DFT results

According to PBEsol, AuCu6 (R-3m) (-1% uniaxial strain along [0001]) (remark: doubtful) has a σ (uniaxial, tension positive) of -1.562 GPa.

At the PBE level, MgAu2Al (P63/mmc) (-2% uniaxial strain along [0001]) shows a σ (uniaxial, tension positive) of -3.130 GPa.

At the PBEsol level, CuS (copper(II) sulphide) (P4$_2$/mmc, No. 131) (under uniaxial strain of +0.8% in the [100] direction) (remark: doubtful) shows a σ (uniaxial, tension positive) of 0.579 GPa.

At the SevenNet-l3i5 (machine-learned potential) level, Na$_2$PF (P3, No. 143) (+1.5% strain along the [0001] axis, no transverse cell relaxation) shows a σ (uniaxial, tension positive) of 1.725 GPa.

At the PBE level, Ge$_5$SiN$_8$ (Pm, No. 6) (+2% strain along the [001] axis, no transverse cell relaxation) shows a σ (uniaxial, tension positive) of 5.901 GPa.

According to PBE, TiTa$_8$AlC$_6$ (P-6m2, No. 187) (under uniaxial strain of -3% in the [11-20] direction) has a σ (uniaxial, tension positive) of -11.50 GPa.

According to PBE, Ge3Si3N8 (Imm2) (+2.25% uniaxial strain along [100], other dimensions held) has a σ (uniaxial, tension positive) of 11.66 GPa.

According to PBEsol, Zr6FeTe2 (P-62m) (-1.5% uniaxial strain along [1-100]) (remark: doubtful) has a σ (uniaxial, tension positive) of -2.402 GPa.